{"compound": "Ca₂Pd₆Sn", "space_group": "P-3, No. 147", "method": "TM", "density of states within about 0.4 eV of the Fermi level [states/eV per atom]": 0.427}
{"compound": "Co₂B", "space_group": "I4/mcm, No. 140", "system": "point defect Mn_Co, substituted fraction x = 1/16", "method": "r²SCAN", "density of states within about 0.4 eV of the Fermi level [states/eV per atom]": 0.655, "spin polarisation near the Fermi level [%]": -56.99, "net spin moment of the cell [μB]": 23.09, "largest spin moment on one atom [μB]": 3.006}
{"compound": "Mg2ZnTe3", "space_group": "Cc", "system": "(010) surface, 13.4 Å film", "method": "r²SCAN", "calculated band gap [eV]": 2.72}
{"compound": "HfPt₂Se₃Te₃", "space_group": "Cm, No. 8", "system": "ultrathin sheet, 1 ML", "method": "HSE06+D3(BJ)", "calculated smallest direct gap [eV]": 1.055}